{"compound": "monoclinic CoZnTe₂O₆", "space_group": "P2₁/c", "method": "hybrid DFT (HSE06)", "average distance from Co to its 6 nearest neighbors [Å]": 2.169, "average distance from Zn to its 6 nearest neighbors [Å]": 2.181}